First-principles data

* Pnnm CaCl2(100) on P63/mmc WS2(0001): r²SCAN+rVV10 W_sep 0.14 J/m2, minimum interfacial distance 3.32 Å, interfacial dipole energy 0.58 eV
* C2/m Ni3Sn4(001) on P-4m2 AlGaAs2(001) [zincblende (100)]: r²SCAN+rVV10 (remark: this method failed a lab check: work of separation) W_sep 1.17 J/m2
* P-3m1 CaMg2Sb2(0001) on P21/c La2SiO5(010): r²SCAN+rVV10 W_sep 0.95 J/m2, minimum interfacial distance 1.93 Å, interfacial dipole energy 1.04 eV
* tetragonal CoPt(001)/tetragonal ZrS(001) interface: r²SCAN+rVV10 W_sep 2.66 J/m2, minimum interfacial distance 2.76 Å, contact potential difference 1.93 eV
* R-3m CdCN2(01-12) on Fm-3m PbSe(110): r²SCAN+rVV10 W_sep 0.49 J/m2, minimum interfacial distance 2.75 Å, interfacial dipole energy 0.07 eV
* I-42m Zr3GeO8(001) on I23 Bi12GeO20(100): r²SCAN+rVV10 W_sep 1.17 J/m2, minimum interfacial distance 2.10 Å, interfacial dipole energy 1.22 eV
* cubic RuSi(110)/trigonal SiO2(01-11) interface: r²SCAN+rVV10 W_sep 1.39 J/m2, minimum interfacial distance 1.67 Å, interfacial dipole energy 0.22 eV
* hexagonal Nb2AlC(0001)/tetragonal TaNi2(001) interface: r²SCAN+rVV10 W_sep 5.18 J/m2, minimum interfacial distance 2.36 Å, contact potential difference -0.39 eV
* hexagonal WN(10-10)/tetragonal HgCdTe2(001) [zincblende (100)] interface: r²SCAN+rVV10 (remark: this method failed a lab check: work of separation) W_sep 0.36 J/m2
* cubic YZn(100)/hexagonal Ta4AlC3(0001) interface: r²SCAN+rVV10 W_sep 3.71 J/m2, minimum interfacial distance 2.53 Å, contact potential difference -0.60 eV
* Fd-3m SrPd2(110) on Fd-3m La2Hf2O7(110): r²SCAN+rVV10 (remark: this method failed a lab check: work of separation) W_sep 1.08 J/m2
* interface between Sb(0001) and WSi2(001) (molybdenum disilicide structure): r²SCAN+rVV10 W_sep 1.11 J/m2, metal–substrate work of adhesion W_a (not exceeding 2σ_metal) 0.60 J/m2, equilibrium wetting angle θ_eq 0 °, interfacial distance 2.32 Å